In4AlP5 in I-4, tetragonal by r2SCAN -> effective mass of electrons 0.11 m0
gallium(I) chloride (GaCl) in C2/m, monoclinic by HSE06+D3 -> average volume per atom 28.7 Å³ per atom
FeNi3B2 in Fmm2, orthorhombic by r2SCAN (remark: not the ground state) -> formation energy per atom -0.23 eV/atom
C40 tantalum digermanide, +1.5% [0001]/[1-100] shear strain by HSEsol -> DOS near EF (about ±0.2 eV) 0.305 states/eV per atom, elastic strain energy 1.350 meV per atom, shear stress component 1.841 GPa
LuBi2O4Cl in P4/mmm, tetragonal by PET-OMat-S (machine-learned potential) -> minimum optical phonon frequency ω_min at the Γ point (imaginary modes negative) 53.41 cm^-1
SrMgPt2Sn in I-4m2 by PBEsol -> formation energy per atom -0.79 eV/atom
SrAu2SiSSe3 in P1, triclinic, at the lattice parameters of SrAg2SiSSe3 by PBEsol -> minimum optical phonon frequency ω_min at the Γ point (imaginary modes negative) 29.01 cm^-1
Ba2ReH7 in Cm, monoclinic, +1.6% equibiaxial strain in (001), other strain components zero by HISS+SOC -> calculated smallest direct gap 2.897 eV
YPd2AlGa2 in P-3m1, trigonal by r2SCAN -> formation energy per atom -0.80 eV/atom
MgCdZn2S4 in I-42m, tetragonal by MACE-MPA-0+D3(BJ) (machine-learned potential) -> G_VRH 22.30 GPa, E_Hill 60.42 GPa, elastic tensor component C11 82.35 GPa, elastic tensor component C12 60.69 GPa, elastic tensor component C13 61.56 GPa, elastic tensor component C33 91.98 GPa
Cd2MgCaSe4 in P2/m by PBEsol -> average volume per atom 22.6 Å³ per atom
MoCuNi2 in I-4m2, tetragonal by MACE-MPA-0 (machine-learned potential) -> average volume per atom 12.3 Å³ per atom